a-In–Ga–Zn–O with cation ratio In:Ga:Zn = 4:2:3, Zn atom (bonded to 4 O; 3.42 Å from the defect) at interstitial H (charge -1; as a hydroxyl; nearest metals In at 2.4 Å, In at 2.5 Å, Ga at 2.9 Å, Ga at 2.9 Å and In at 3.1 Å) by LAK on r²SCAN geometries (remark: such values missed their lab check; a learned potential made the glass; it may ionize in a larger cell; metals trap two of the electrons, and in HSE06 such forms are almost never as stable as charge +1; includes a lasting rearrangement of the glass; the sign means little, as η is near 1) -> ⁶⁷Zn NMR quadrupolar coupling parameter C_Q -26.2 MHz